Computed values

ωB97X-D3(BJ) predicts that the silylation channel of the gas-phase Ti(CH3)Cl3 + SiH2Cl2 reaction leading to Ti(SiHCl2)(CH3)Cl2 + HCl has a d(Ti–Si) of the new bond in the first product of 2.53 angstrom, a Mayer's bond order for the new titanium-silicon bond in the first-listed product of 0.91, a q_Hirshfeld(Ti) in product 1 of 0.40 e, a newly formed H–Cl bond distance in product 2 of 1.28 angstrom and a H–Cl Mayer bond order in the second product (new bond) of 0.99.